Simulation summary

With r2SCAN+D3(BJ), we obtain for As substituting for Te (site 2 of 3) in Zr2Ti2Se5Te3 (P1) (1 in 9) a density of states within about 0.4 eV of the Fermi energy of 0.244 states/eV per atom. Calculations on a germanium-for-silicon substitution (4-fold site) in lanthanum platinum indium silicide La2Pt4InSi3 (#21) (1 out of 9) with vdW-DF yield a density of states within about 0.4 eV of the Fermi energy of 0.516 states/eV per atom. Calculations on a neutral magnesium-on-platinum antisite defect (next to 8 Mg and 6 Pt) in Mg-Ir-Pt compound Mg5IrPt4 (#123) (40-atom supercell) with DFT (r2SCAN) yield a density of states within about 0.4 eV of the Fermi energy of 0.335 states/eV per atom. Calculations on a neutral palladium-on-germanium antisite defect in calcium palladium germanide Ca2Pd6Ge3 (#157) (33-atom supercell) with hybrid DFT (HSE06) yield a density of states within about 0.4 eV of the Fermi energy of 0.359 states/eV per atom.